Calculated properties

Within rev-vdW-DF2, SiCl3At (Pmn21) (on the lattice of SiBr3At) is found to have a calculated band gap of 3.27 eV. Within MS1, fluorite TiO₂ (Fm3̄m, cubic) is found to have an E − E(Pbcn) of 248.0 meV atom⁻¹.